Calculated properties

W3Ir (Pm-3n)
functional: LDA
formation enthalpy: 0.0 eV/atom

Mo3Se6Te2Zr (P3m1, trigonal)
functional: HSE06
remark: doubtful: it includes the strain energy of another functional's geometry
formation enthalpy: -0.6 eV/atom

AsAu2PSr2 (P-6m2, hexagonal), uniaxial strain ε = +2.4% along [11-20]
functional: MACE-MPA-0 (machine-learned potential)
total energy per atom referenced to zero strain: 4.050 meV/atom
uniaxial stress (tension positive): 2.204 GPa

CdSe2Te2Zn3 (Pmm2, orthorhombic)
functional: PBEsol
formation enthalpy: -0.5 eV/atom